First-principles data

[r2SCAN] CaBiO3 [R3], at 600 K: frequency below which heat is carried (50%) = 43 cm-1, frequency below which heat is carried (90%) = 162 cm-1
[r²SCAN + spin-orbit coupling] alpha-V2Zn3O8, mobile holes (h⁺): Seebeck coefficient at 300 K (doping 1e+18 per cm³) = 590 μV/K, Seebeck coefficient at 300 K (doping 1e+19 per cm³) = 394 μV/K, Seebeck coefficient at 300 K (doping 1e+20 per cm³) = 212 μV/K, Seebeck coefficient at 300 K (doping 1e+21 per cm³) = 92 μV/K
[r2SCAN] β-WB [Cmcm]: mean linear thermal expansion at 300 K = 5.6 ppm/K, mean linear thermal expansion from 300 to 1000 K = 6.7 ppm/K, fully quasi harmonic thermal expansion at 300 K = 5.7 ppm/K, mean Gruneisen parameter at 300 K = 1.94, thermal pressure at 300 K = 5.9 MPa/K, zero point swelling = 0.52 % of volume; vs experiment: WB (I41/amd): linear thermal expansion coefficient 6.9 10⁻⁶/K (293 to 2478 K, approximate)
[r²SCAN+U] CoZnCaF6 [P-31c], absolute temperature 300 K: frequency below which heat is carried (50%) = 60 cm-1, frequency below which heat is carried (90%) = 183 cm-1